Relaxed structures from a DFT study of Mo substituting for Cu at the Σ5 (310)[001] symmetric tilt grain boundary in fcc Cu; one Mo atom per 0.20 nm² of boundary, pulled along its normal at 0 K with the lateral lattice held, 40-site bicrystal 3.6 Å across at its narrowest with boundaries 12 Å apart

They can include metastable forms, forms that only their symmetry keeps from distorting, and reference structures, such as a clean host or a free molecule. Many lattices were held, and may come from another functional. Learned potentials proposed many of the starting structures, and made any amorphous part.

A periodic cell (38 Cu and 2 Mo atoms, net moment 3.8 μB), relaxed in RPBE with the lattice held, which leaves a tensile stress of 8.6 GPa along z:
40
Lattice="3.6801 0 0 0 5.8187 0 0 0 25.384" pbc="T T T"
Cu 0.922 0.907 -0.001
Cu 0.922 3.137 1.246
Cu 2.762 1.355 1.744
Cu 0.923 5.456 2.257
Cu 2.762 3.749 2.946
Cu 0.922 1.977 3.601
Cu 2.762 0.247 4.19
Cu 0.922 4.344 4.799
Cu 2.762 2.606 5.424
Cu 0.922 0.862 6.037
Cu 2.762 4.948 6.653
Cu 0.922 3.204 7.267
Cu 2.762 1.465 7.892
Cu 0.923 5.563 8.5
Cu 2.762 3.833 9.089
Cu 0.923 2.06 9.745
Cu 2.762 0.353 10.434
Cu 0.922 4.455 10.946
Cu 2.762 2.674 11.444
Mo 0.922 1.052 12.689
Cu 2.763 4.902 12.692
Cu 2.762 2.672 13.939
Cu 0.922 4.454 14.436
Cu 2.762 0.352 14.949
Cu 0.922 2.06 15.638
Cu 2.762 3.832 16.293
Cu 0.922 5.562 16.883
Cu 2.762 1.465 17.491
Cu 0.922 3.203 18.116
Cu 2.763 4.947 18.729
Cu 0.922 0.861 19.345
Cu 2.762 2.605 19.958
Cu 0.922 4.343 20.584
Cu 2.762 0.246 21.192
Cu 0.923 1.976 21.781
Cu 2.763 3.748 22.437
Cu 0.922 5.455 23.126
Cu 2.763 1.354 23.638
Cu 0.922 3.135 24.135
Mo 2.762 4.758 25.38

A periodic cell (38 Cu and 2 Mo atoms, net moment 4.2 μB), relaxed in RPBE with the lattice held, which leaves a tensile stress of 11.5 GPa along z:
40
Lattice="3.6801 0 0 0 5.8187 0 0 0 26.1024" pbc="T T T"
Cu 0.92 0.905 -0.001
Mo 2.76 4.753 0.002
Cu 0.92 3.128 1.275
Cu 2.76 1.343 1.806
Cu 0.92 5.448 2.309
Cu 2.76 3.739 3.032
Cu 0.92 1.973 3.7
Cu 2.76 0.241 4.308
Cu 0.919 4.34 4.94
Cu 2.759 2.605 5.576
Cu 0.92 0.863 6.206
Cu 2.76 4.95 6.845
Cu 0.919 3.209 7.474
Cu 2.759 1.473 8.111
Cu 0.919 5.572 8.743
Cu 2.759 3.84 9.35
Cu 0.92 2.076 10.018
Cu 2.759 0.365 10.741
Cu 0.92 4.47 11.245
Cu 2.76 2.685 11.775
Mo 0.92 1.062 13.052
Cu 2.76 4.909 13.051
Cu 2.76 2.686 14.326
Cu 0.92 4.471 14.857
Cu 2.759 0.366 15.36
Cu 0.92 2.076 16.084
Cu 2.759 3.841 16.751
Cu 0.92 5.573 17.358
Cu 2.759 1.474 17.991
Cu 0.92 3.209 18.627
Cu 2.76 4.951 19.256
Cu 0.92 0.864 19.896
Cu 2.759 2.605 20.526
Cu 0.919 4.341 21.162
Cu 2.76 0.242 21.794
Cu 0.92 1.974 22.402
Cu 2.76 3.738 23.069
Cu 0.92 5.448 23.792
Cu 2.76 1.344 24.296
Cu 0.92 3.13 24.827

A periodic cell (38 Cu and 2 Mo atoms, net moment 4.6 μB), relaxed in RPBE with the lattice held, which leaves a tensile stress of 13.8 GPa along z:
40
Lattice="3.6801 0 0 0 5.8187 0 0 0 26.8208" pbc="T T T"
Mo 2.757 4.767 0.001
Cu 0.917 3.14 1.3
Cu 2.757 1.351 1.862
Cu 0.917 5.457 2.356
Cu 2.757 3.743 3.118
Cu 0.917 1.981 3.795
Cu 2.757 0.247 4.421
Cu 0.917 4.344 5.078
Cu 2.756 2.608 5.725
Cu 0.917 0.866 6.371
Cu 2.757 4.953 7.033
Cu 0.917 3.212 7.68
Cu 2.757 1.475 8.325
Cu 0.917 5.573 8.984
Cu 2.757 3.838 9.61
Cu 0.917 2.076 10.287
Cu 2.757 0.362 11.05
Cu 0.917 4.467 11.542
Cu 2.757 2.678 12.105
Mo 0.918 1.052 13.409
Cu 2.757 4.894 13.408
Cu 2.757 2.679 14.711
Cu 0.917 4.468 15.273
Cu 2.757 0.362 15.766
Cu 0.917 2.076 16.528
Cu 2.757 3.839 17.205
Cu 0.917 5.573 17.831
Cu 2.756 1.476 18.49
Cu 0.916 3.211 19.135
Cu 2.757 4.953 19.782
Cu 0.917 0.867 20.445
Cu 2.756 2.609 21.091
Cu 0.917 4.344 21.737
Cu 2.757 0.247 22.395
Cu 0.917 1.981 23.022
Cu 2.757 3.743 23.698
Cu 0.917 5.458 24.459
Cu 2.757 1.352 24.954
Cu 0.917 3.141 25.516
Cu 0.918 0.925 26.818

A periodic cell (38 Cu and 2 Mo atoms, net moment 5 μB), relaxed in RPBE with the lattice held, which leaves a tensile stress of 15.4 GPa along z:
40
Lattice="3.6801 0 0 0 5.8187 0 0 0 27.5393" pbc="T T T"
Mo 2.756 4.804 0
Cu 0.915 3.175 1.329
Cu 2.755 1.384 1.919
Cu 0.915 5.487 2.403
Cu 2.755 3.766 3.205
Cu 0.915 2 3.89
Cu 2.755 0.262 4.535
Cu 0.915 4.353 5.22
Cu 2.755 2.614 5.874
Cu 0.915 0.868 6.538
Cu 2.755 4.95 7.224
Cu 0.915 3.205 7.887
Cu 2.755 1.466 8.54
Cu 0.915 5.555 9.227
Cu 2.755 3.818 9.872
Cu 0.916 2.052 10.559
Cu 2.755 0.331 11.363
Cu 0.916 4.435 11.844
Cu 2.756 2.646 12.431
Mo 0.916 1.011 13.749
Cu 2.756 4.849 13.769
Cu 2.756 2.635 15.094
Cu 0.916 4.428 15.688
Cu 2.756 0.327 16.174
Cu 0.916 2.05 16.977
Cu 2.756 3.816 17.659
Cu 0.916 5.553 18.304
Cu 2.756 1.463 18.99
Cu 0.916 3.203 19.645
Cu 2.756 4.949 20.309
Cu 0.916 0.866 20.994
Cu 2.756 2.612 21.658
Cu 0.916 4.352 22.312
Cu 2.756 0.261 22.998
Cu 0.916 1.999 23.643
Cu 2.756 3.765 24.327
Cu 0.916 5.486 25.131
Cu 2.756 1.384 25.614
Cu 0.916 3.175 26.205
Cu 0.916 0.967 27.536

A periodic cell (38 Cu and 2 Mo atoms, net moment 5.3 μB), relaxed in RPBE with the lattice held, which leaves a tensile stress of 16.5 GPa along z:
40
Lattice="3.6801 0 0 0 5.8187 0 0 0 28.2577" pbc="T T T"
Cu 0.925 3.24 1.352
Cu 2.765 1.445 1.968
Cu 0.925 5.542 2.444
Cu 2.765 3.809 3.291
Cu 0.924 2.037 3.98
Cu 2.764 0.293 4.649
Cu 0.925 4.371 5.36
Cu 2.765 2.625 6.024
Cu 0.925 0.874 6.706
Cu 2.765 4.948 7.411
Cu 0.925 3.198 8.092
Cu 2.765 1.452 8.754
Cu 0.925 5.53 9.466
Cu 2.766 3.785 10.136
Cu 0.926 2.013 10.829
Cu 2.766 0.283 11.678
Cu 0.926 4.381 12.148
Cu 2.766 2.589 12.761
Mo 0.926 0.954 14.113
Cu 2.767 4.787 14.124
Cu 2.766 2.585 15.481
Cu 0.926 4.379 16.097
Cu 2.766 0.282 16.571
Cu 0.926 2.014 17.419
Cu 2.766 3.786 18.109
Cu 0.926 5.531 18.779
Cu 2.766 1.452 19.49
Cu 0.926 3.198 20.154
Cu 2.766 4.949 20.834
Cu 0.925 0.874 21.54
Cu 2.766 2.625 22.221
Cu 0.925 4.371 22.883
Cu 2.766 0.293 23.596
Cu 0.926 2.037 24.264
Cu 2.766 3.809 24.958
Cu 0.925 5.54 25.806
Cu 2.765 1.442 26.277
Cu 0.925 3.234 26.89
Mo 2.765 4.87 28.242
Cu 0.925 1.037 28.253

A periodic cell (38 Cu and 2 Mo atoms, net moment 5.6 μB), relaxed in RPBE with the lattice held, which leaves a tensile stress of 17.3 GPa along z:
40
Lattice="3.6801 0 0 0 5.8187 0 0 0 28.9761" pbc="T T T"
Mo 2.764 4.949 0.013
Cu 0.924 3.306 1.381
Cu 2.764 1.514 2.014
Cu 0.922 5.607 2.47
Cu 2.764 3.866 3.368
Cu 0.924 2.081 4.069
Cu 2.764 0.329 4.771
Cu 0.923 4.392 5.502
Cu 2.763 2.639 6.173
Cu 0.924 0.881 6.875
Cu 2.764 4.945 7.596
Cu 0.923 3.188 8.295
Cu 2.763 1.434 8.968
Cu 0.923 5.496 9.701
Cu 2.764 3.745 10.401
Cu 0.925 1.961 11.098
Cu 2.765 0.219 11.997
Cu 0.925 4.309 12.457
Cu 2.764 2.517 13.09
Mo 0.924 0.877 14.466
Cu 2.764 4.705 14.481
Cu 2.765 2.509 15.862
Cu 0.924 4.307 16.503
Cu 2.765 0.216 16.969
Cu 0.923 1.962 17.862
Cu 2.764 3.745 18.556
Cu 0.924 5.497 19.255
Cu 2.764 1.434 19.987
Cu 0.925 3.188 20.665
Cu 2.765 4.948 21.362
Cu 0.923 0.883 22.086
Cu 2.764 2.642 22.784
Cu 0.924 4.396 23.458
Cu 2.763 0.334 24.191
Cu 0.923 2.084 24.892
Cu 2.763 3.867 25.584
Cu 0.922 5.613 26.477
Cu 2.762 1.523 26.943
Cu 0.923 3.321 27.584
Cu 0.922 1.121 28.963
